yttrium dicarbide (Immm, No. 71), Hf at the Y position, +1% (100) epitaxial strain, dopant fraction 1/8 by DFT-PBE => density of states within about 0.4 eV of the Fermi level 0.274 states/eV per atom
MnS (R-3m) by DFT-r2SCAN => lattice constant a 3.661 Å, lattice constant c 8.916 Å
ZnGeN2 (R3m), S substituting for N (next to 3 Ge and 1 Zn), 1 in 14 by DFT (LDA) => calculated gap between filled and empty levels 0.000 eV
(100) PbSnSTe surface (Pmmn, No. 59), thickness t = 8.7 Å by DFT-r2SCAN => surface energy 0.20 J/m2
(110) OsCoSb4 surface (P2/m, No. 10), thickness t = 11.3 Å by DFT-PBEsol (remark: doubtful: it includes the strain energy of another functional's geometry) => surface energy 1.15 J/m2
Ga2SeS (P3m1, No. 156), isolated sheet, 4-layer stack by r2SCAN+D3(BJ) (remark: doubtful) => ionization energy 5.99 eV
InGaO3 (R-3), (0001) surface, 9.3 Å film by PBE+D3 (remark: doubtful: it includes the strain energy of another functional's geometry) => surface energy 1.43 J/m2
MoAlB (C2/c, No. 15) by vdW-DF-C09 => density of states within about 0.4 eV of the Fermi level 0.229 states/eV per atom
Sn3GeO8 (Cmmm, No. 65), neutral vacant Sn site (site 1 of 2), 24-atom simulation cell by DFT-PBE => mean outward shift of the defect site's first shell of neighbours 0.078 Å, largest shift of a host atom 0.117 Å
BaSrHf2O6 (Cmmm, No. 65) by DFT-PBE (remark: doubtful) => hole mass (harmonic mean over directions) 1.305 m_e
(11-20) InGa2As2Bi surface (P3m1, No. 156), thickness t = 4.3 Å by DFT-PBEsol => ionization energy 4.88 eV
Cr3MoFeCoB4 (Pm) by DFT-PBE => volume 9.2 Å³/atom
Th2CoN3 (Immm), (100) surface, 7.0 Å film by DFT-r2SCAN (remark: doubtful) => largest spin moment on one atom 1.518 μB
Ba4Si7Ge (C2) by DFT-PBEsol => mean distance from Ge to its 3 nearest neighbours 2.595 Å, mean distance from Si to its 3 nearest neighbours 2.505 Å
BiSb5Te9 (P1), neutral Te vacancy (site 4 of 9), 30-atom cell by r2SCAN+D3(BJ) => mean outward shift of the defect site's first shell of neighbours -0.165 Å, largest shift of a host atom 0.517 Å
InGaS2 (R3m, No. 160), isolated sheet, 1-layer-thick film by PBE+D2 (remark: doubtful) => electron affinity 4.23 eV
Cu2HfZr3 (Cm, No. 8) by DFT-r2SCAN => density of states within about 0.4 eV of the Fermi level 0.923 states/eV per atom
(110) LiAgTe surface (F-43m, No. 216), thickness t = 9.2 Å by DFT-PBEsol => ionization energy 4.36 eV
(10-10) Zr3C2N surface (P6322, No. 182), thickness t = 14.6 Å by r2SCAN+SOC (remark: doubtful: it includes the strain energy of another functional's geometry) => surface energy 2.86 J/m2
B3P2Sb (I-4m2, No. 119) by DFT-PBEsol => hole mass (harmonic mean over directions) 0.254 m_e
(100) TiNbO4 surface (Cmmm, No. 65), thickness t = 9.9 Å by SevenNet-l3i5 (machine-learned potential) => surface energy 0.80 J/m2
strontium tin oxide (Imma, No. 74) by DFT-PBEsol => formation energy -2.33 eV/atom
(10-10) wurtzite carborundum surface, H-terminated 16.0 Å slab by PBE+D4 => electron affinity 2.43 eV
MnCoP (P-62m, No. 189) by revPBE => largest spin moment on one atom 2.616 μB